## Si(100)-(2×1) surface made up of H–Si–Si–NH$_2$ dimers with all NH$_2$ groups on one side of the row, band of the bend of NH bonded to Mo and Si (the higher in wavenumber of 2 such; one mode per cell) at the reacting site after the step N-H* + MoO2Cl2 → N-MoO2Cl* + HCl, 1.2 nm² per periodic cell
DFT (PBEsol) results
remark: not checked against measurements; the product may have lower forms; rough, from few k-points
IR intensity per cell summed over both in-plane directions: 170 km/mol

## gas-phase reaction SiF → Si + F
a collision-limit estimate on ωB97M(2)//PBE0-D3(BJ) results
remark: not checked against measurements
common logarithm of an upper bound on the high-pressure-limit rate constant in s⁻¹ at 200 °C: -49.0
common logarithm of an upper bound on the high-pressure-limit rate constant in s⁻¹ at 300 °C: -37.8
common logarithm of an upper bound on the high-pressure-limit rate constant in s⁻¹ at 400 °C: -29.9